Simulation summary

the antipolar Pbca phase of HfO$_2$ with La substituted on 6.25% of the cation sites and 1.56% of the O sites vacant for charge compensation (clamped to the polar phase's (111) plane at -3% biaxial strain, in its own lowest orientation, one quasi-random Hf30La2O63 cell) was studied in DFT (r2SCAN) (remark: not checked against measurements), where its pseudocubic lattice parameter, shortest axis equals 4.979 angstrom, its middle pseudocubic lattice parameter equals 5.049 angstrom and its long-axis lattice parameter of the pseudocubic cell equals 5.210 angstrom.

Within DFT (r2SCAN), ZrO$_2$:Sc,Cl (antipolar Pbca, Sc = 3.12% of cations, Cl = 1.56% of anions) (stress-free, one quasi-random Zr31ScO63Cl cell) (remark: not checked against measurements) is found to have a pseudocubic lattice parameter, shortest axis of 5.058 angstrom, a middle pseudocubic lattice parameter of 5.109 angstrom and a long-axis lattice parameter of the pseudocubic cell of 5.282 angstrom.

Within DFT (r2SCAN), monoclinic (P21/c) Hf0.5Zr0.5O2 with Al on 6.25% of the cation sites, Ti on 3.12% of the cation sites and compensating vacancies on 1.56% of the O sites (stress-free, one quasi-random Zr15Hf14Al2TiO63 cell) (remark: not checked against measurements) is found to have a pseudocubic lattice parameter, shortest axis of 5.122 angstrom, a middle pseudocubic lattice parameter of 5.145 angstrom and a long-axis lattice parameter of the pseudocubic cell of 5.325 angstrom.

Within r2SCAN+rVV10, monoclinic (P21/c) Hf0.5Zr0.5O2 with Al on 6.25% of the cation sites and Ta on 6.25% of the cation sites (clamped to the polar phase's (001) plane at 0% biaxial strain, in its own lowest orientation, one quasi-random Hf14Zr14Al2Ta2O64 cell) (remark: not checked against measurements) is found to have a pseudocubic lattice parameter, shortest axis of 4.998 angstrom, a middle pseudocubic lattice parameter of 5.234 angstrom and a long-axis lattice parameter of the pseudocubic cell of 5.252 angstrom.

antipolar orthorhombic (Pbca) Hf0.5Zr0.5O2 with Ba on 3.12% of the cation sites and compensating vacancies on 1.56% of the O sites (clamped to the polar phase's (001) plane at +3% biaxial strain, in its own lowest orientation, one quasi-random Zr16Hf15BaO63 cell) was studied in DFT-LDA (remark: not checked against measurements), where its pseudocubic lattice parameter, shortest axis equals 4.857 angstrom, its middle pseudocubic lattice parameter equals 5.149 angstrom and its long-axis lattice parameter of the pseudocubic cell equals 5.374 angstrom.

antipolar orthorhombic (Pbca) ZrO2 with Al on 12.5% of the cation sites and compensating vacancies on 3.12% of the O sites, with the dopants filling adjacent cation planes in turn, normal to the polar phase's b axis (stress-free, Zr28Al4O62 cell) was studied in DFT-LDA (remark: not checked against measurements), where its pseudocubic lattice parameter, shortest axis equals 4.932 angstrom, its middle pseudocubic lattice parameter equals 5.000 angstrom and its long-axis lattice parameter of the pseudocubic cell equals 5.168 angstrom.

the antipolar Pbca phase of HfO$_2$ with Be substituted on 3.12% of the cation sites and 1.56% of the O sites vacant for charge compensation (clamped to the polar phase's (001) plane at -2% biaxial strain, in its own lowest orientation, one quasi-random Hf31BeO63 cell) was studied in r2SCAN+rVV10 (remark: not checked against measurements), where its pseudocubic lattice parameter, shortest axis equals 4.932 angstrom, its middle pseudocubic lattice parameter equals 5.127 angstrom and its long-axis lattice parameter of the pseudocubic cell equals 5.214 angstrom.

Within DFT (PBEsol), Y-substituted polar orthorhombic ZrO$_2$ with Y on 12.5% of cation sites and 3.12% of the O sites vacant to compensate it (clamped to the polar phase's (001) plane at +2% biaxial strain, in its own lowest orientation, one quasi-random Zr28Y4O62 cell) (remark: not checked against measurements) is found to have a pseudocubic lattice parameter, shortest axis of 5.031 angstrom, a middle pseudocubic lattice parameter of 5.191 angstrom and a long-axis lattice parameter of the pseudocubic cell of 5.374 angstrom.

Within DFT-LDA, polar orthorhombic (Pca21) Hf0.5Zr0.5O2 with Sr on 3.12% of the cation sites and compensating vacancies on 1.56% of the O sites (clamped to the polar phase's (001) plane at -1% biaxial strain, in its own lowest orientation, one quasi-random Zr16Hf15SrO63 cell) (remark: not checked against measurements) is found to have a pseudocubic lattice parameter, shortest axis of 4.953 angstrom, a middle pseudocubic lattice parameter of 5.074 angstrom and a long-axis lattice parameter of the pseudocubic cell of 5.155 angstrom.

the antipolar Pbca phase of Hf$_{0.5}$Zr$_{0.5}$O$_2$ with Er substituted on 6.25% of the cation sites and 1.56% of the O sites vacant for charge compensation (clamped to the polar phase's (001) plane at -2% biaxial strain, in its own lowest orientation, one quasi-random Hf15Zr15Er2O63 cell) was studied in DFT-LDA (remark: not checked against measurements), where its pseudocubic lattice parameter, shortest axis equals 4.911 angstrom, its middle pseudocubic lattice parameter equals 5.102 angstrom and its long-axis lattice parameter of the pseudocubic cell equals 5.214 angstrom.

La-substituted polar orthorhombic Hf$_{0.5}$Zr$_{0.5}$O$_2$ with La on 12.5% of cation sites and 3.12% of the O sites vacant to compensate it (clamped to the polar phase's (001) plane at 0% biaxial strain, in its own lowest orientation, one quasi-random Hf14Zr14La4O62 cell) was studied in r2SCAN+rVV10 (remark: not checked against measurements), where its pseudocubic lattice parameter, shortest axis equals 5.112 angstrom, its middle pseudocubic lattice parameter equals 5.161 angstrom and its long-axis lattice parameter of the pseudocubic cell equals 5.287 angstrom.

Within DFT (PBEsol), ZrO$_2$ in the tetragonal P42/nmc phase with 3.12% silicon and 3.12% titanium substitution on the cation sublattice (stress-free, one quasi-random Zr30SiTiO64 cell) (remark: not checked against measurements) is found to have a pseudocubic lattice parameter, shortest axis of 5.057 angstrom, a middle pseudocubic lattice parameter of 5.060 angstrom and a long-axis lattice parameter of the pseudocubic cell of 5.188 angstrom.

Ba-substituted polar orthorhombic HfO$_2$ with Ba on 6.25% of cation sites and 3.12% of the O sites vacant to compensate it (clamped to the polar phase's (001) plane at +2% biaxial strain, in its own lowest orientation, one quasi-random Hf30Ba2O62 cell) was studied in DFT (PBEsol) (remark: not checked against measurements), where its pseudocubic lattice parameter, shortest axis equals 4.975 angstrom, its middle pseudocubic lattice parameter equals 5.117 angstrom and its long-axis lattice parameter of the pseudocubic cell equals 5.379 angstrom.

Within hybrid DFT (HSE06), Hf$_{0.5}$Zr$_{0.5}$O$_2$ in the tetragonal P42/nmc phase with 6.25% lanthanum and 3.12% tungsten substitution on the cation sublattice (stress-free, one quasi-random Zr15Hf14La2WO64 cell) (remark: not checked against measurements; the tetragonal cell is distorted, and is tetragonal only on average) is found to have a pseudocubic lattice parameter, shortest axis of 5.113 angstrom, a middle pseudocubic lattice parameter of 5.133 angstrom and a long-axis lattice parameter of the pseudocubic cell of 5.221 angstrom.

La/Ta-codoped HfO$_2$ in the antipolar Pbca phase, 6.25 cation% La and 6.25 cation% Ta (clamped to the polar phase's (001) plane at -2% biaxial strain, in its own lowest orientation, one quasi-random Hf28La2Ta2O64 cell) was studied in DFT (r2SCAN) (remark: not checked against measurements), where its pseudocubic lattice parameter, shortest axis equals 4.968 angstrom, its middle pseudocubic lattice parameter equals 5.168 angstrom and its long-axis lattice parameter of the pseudocubic cell equals 5.258 angstrom.

Within DFT-LDA, monoclinic P21/c ZrO$_2$ with 12.5% cation-site Eu doping and 3.12% of O sites vacant for charge compensation (stress-free, one quasi-random Zr28Eu4O62 cell) (remark: not checked against measurements) is found to have a pseudocubic lattice parameter, shortest axis of 5.144 angstrom, a middle pseudocubic lattice parameter of 5.200 angstrom and a long-axis lattice parameter of the pseudocubic cell of 5.284 angstrom.

antipolar orthorhombic (Pbca) ZrO2 with N on 1.56% of the anion sites and F on 1.56% of the anion sites (stress-free, Zr32O62NF cell) was studied in DFT (r2SCAN) (remark: not checked against measurements), where its pseudocubic lattice parameter, shortest axis equals 5.051 angstrom, its middle pseudocubic lattice parameter equals 5.107 angstrom and its long-axis lattice parameter of the pseudocubic cell equals 5.270 angstrom.

Pca2₁ HfO$_2$ with 6.25% Ti on the cation sites (clamped to the polar phase's (111) plane at -2% biaxial strain, in its own lowest orientation, one quasi-random Hf30Ti2O64 cell) was studied in DFT (PBEsol) (remark: not checked against measurements), where its pseudocubic lattice parameter, shortest axis equals 4.970 angstrom, its middle pseudocubic lattice parameter equals 4.986 angstrom and its long-axis lattice parameter of the pseudocubic cell equals 5.172 angstrom.

Y-substituted polar orthorhombic HfO$_2$ with Y on 6.25% of cation sites and 1.56% of the O sites vacant to compensate it (clamped to the polar phase's (111) plane at -1% biaxial strain, in its own lowest orientation, one quasi-random Hf30Y2O63 cell) was studied in DFT (PBEsol) (remark: not checked against measurements), where its pseudocubic lattice parameter, shortest axis equals 5.026 angstrom, its middle pseudocubic lattice parameter equals 5.054 angstrom and its long-axis lattice parameter of the pseudocubic cell equals 5.215 angstrom.

monoclinic (P21/c) Hf$_{0.5}$Zr$_{0.5}$O$_2$ where La occupies 6.25% of the cation sites and H occupies 3.12% of the anion sites (stress-free, one quasi-random Hf15Zr15La2O62H2 cell) was studied in DFT-LDA (remark: not checked against measurements), where its pseudocubic lattice parameter, shortest axis equals 5.096 angstrom, its middle pseudocubic lattice parameter equals 5.190 angstrom and its long-axis lattice parameter of the pseudocubic cell equals 5.237 angstrom.

monoclinic P21/c HfO$_2$ with 6.25% cation-site Lu doping and 1.56% of O sites vacant for charge compensation (clamped to the polar phase's (001) plane at +2% biaxial strain, in its own lowest orientation, one quasi-random Hf30Lu2O63 cell) was studied in DFT-LDA (remark: not checked against measurements), where its pseudocubic lattice parameter, shortest axis equals 5.087 angstrom, its middle pseudocubic lattice parameter equals 5.087 angstrom and its long-axis lattice parameter of the pseudocubic cell equals 5.292 angstrom.

tetragonal (P42/nmc) Hf0.25Zr0.75O2 with Ti on 3.12% of the cation sites (stress-free, one quasi-random Zr24Hf7TiO64 cell) was studied in hybrid DFT (HSE06) (remark: not checked against measurements), where its pseudocubic lattice parameter, shortest axis equals 5.066 angstrom, its middle pseudocubic lattice parameter equals 5.066 angstrom and its long-axis lattice parameter of the pseudocubic cell equals 5.199 angstrom.

Y/Nb-codoped HfO$_2$ in the antipolar Pbca phase, 6.25 cation% Y and 6.25 cation% Nb (clamped to the polar phase's (001) plane at +2% biaxial strain, in its own lowest orientation, one quasi-random Hf28Y2Nb2O64 cell) was studied in r2SCAN+rVV10 (remark: not checked against measurements), where its pseudocubic lattice parameter, shortest axis equals 4.927 angstrom, its middle pseudocubic lattice parameter equals 5.131 angstrom and its long-axis lattice parameter of the pseudocubic cell equals 5.345 angstrom.

Within DFT (PBEsol), Ge-substituted Pbca Hf$_{0.75}$Zr$_{0.25}$O$_2$ (antipolar orthorhombic), Ge/(all cations) = 6.25% (stress-free, one quasi-random Hf23Zr7Ge2O64 cell) (remark: not checked against measurements) is found to have a pseudocubic lattice parameter, shortest axis of 4.993 angstrom, a middle pseudocubic lattice parameter of 5.039 angstrom and a long-axis lattice parameter of the pseudocubic cell of 5.196 angstrom.

Within hybrid DFT (HSE06), V/N co-substituted tetragonal HfO$_2$ of space group P42/nmc, with V on 12.5% of cation sites and N on 6.25% of anion sites (stress-free, one quasi-random Hf28V4O60N4 cell) (remark: not checked against measurements; the tetragonal cell is distorted, and is tetragonal only on average) is found to have a pseudocubic lattice parameter, shortest axis of 5.036 angstrom, a middle pseudocubic lattice parameter of 5.040 angstrom and a long-axis lattice parameter of the pseudocubic cell of 5.268 angstrom.

Hf$_{0.5}$Zr$_{0.5}$O$_2$ in the tetragonal P42/nmc phase with 6.25% strontium and 12.5% niobium substitution on the cation sublattice (stress-free, one quasi-random Hf13Zr13Nb4Sr2O64 cell) was studied in DFT (r2SCAN) (remark: not checked against measurements; the tetragonal cell is distorted, and is tetragonal only on average), where its pseudocubic lattice parameter, shortest axis equals 5.095 angstrom, its middle pseudocubic lattice parameter equals 5.119 angstrom and its long-axis lattice parameter of the pseudocubic cell equals 5.341 angstrom.

monoclinic P21/c HfO$_2$ with 6.25% cation-site Li doping and 4.69% of O sites vacant for charge compensation (stress-free, one quasi-random Hf30Li2O61 cell) was studied in r2SCAN+rVV10 (remark: not checked against measurements), where its pseudocubic lattice parameter, shortest axis equals 5.108 angstrom, its middle pseudocubic lattice parameter equals 5.139 angstrom and its long-axis lattice parameter of the pseudocubic cell equals 5.282 angstrom.

Within r2SCAN+rVV10, P21/c HfO$_2$ with 3.12% of the cations replaced by La and 3.12% by P (stress-free, one quasi-random Hf30LaPO64 cell) (remark: not checked against measurements) is found to have a pseudocubic lattice parameter, shortest axis of 5.127 angstrom, a middle pseudocubic lattice parameter of 5.150 angstrom and a long-axis lattice parameter of the pseudocubic cell of 5.360 angstrom.

the tetragonal P42/nmc phase of HfO$_2$ with Mg on 3.12% of the cation sublattice, 1.56% of O sites vacant for charge compensation and a further 3.12% vacant without compensation (stress-free, one quasi-random Hf31MgO61 cell) was studied in hybrid DFT (HSE06) (remark: not checked against measurements; the tetragonal cell is distorted, and is tetragonal only on average), where its pseudocubic lattice parameter, shortest axis equals 5.066 angstrom, its middle pseudocubic lattice parameter equals 5.076 angstrom and its long-axis lattice parameter of the pseudocubic cell equals 5.186 angstrom.

the antipolar Pbca phase of Hf$_{0.5}$Zr$_{0.5}$O$_2$ with Ba substituted on 6.25% of the cation sites and 3.12% of the O sites vacant for charge compensation (clamped to the polar phase's (001) plane at +2% biaxial strain, in its own lowest orientation, one quasi-random Hf15Zr15Ba2O62 cell) was studied in DFT-LDA (remark: not checked against measurements), where its pseudocubic lattice parameter, shortest axis equals 4.904 angstrom, its middle pseudocubic lattice parameter equals 5.092 angstrom and its long-axis lattice parameter of the pseudocubic cell equals 5.345 angstrom.

Within r2SCAN+rVV10, charge-compensated Tb-doped tetragonal Hf$_{0.5}$Zr$_{0.5}$O$_2$ (P42/nmc) with Tb on 18.8% of cation sites and vacancies on 4.69% of O sites (stress-free, one quasi-random Hf13Zr13Tb6O61 cell) (remark: not checked against measurements; the tetragonal cell is distorted, and is tetragonal only on average; nearer to cubic than to tetragonal) is found to have a pseudocubic lattice parameter, shortest axis of 5.136 angstrom, a middle pseudocubic lattice parameter of 5.145 angstrom and a long-axis lattice parameter of the pseudocubic cell of 5.147 angstrom.

Within DFT-LDA, Y/V-codoped ZrO$_2$ in the antipolar Pbca phase, 3.12 cation% Y and 3.12 cation% V (stress-free, one quasi-random Zr30YVO64 cell) (remark: not checked against measurements) is found to have a pseudocubic lattice parameter, shortest axis of 4.983 angstrom, a middle pseudocubic lattice parameter of 5.029 angstrom and a long-axis lattice parameter of the pseudocubic cell of 5.206 angstrom.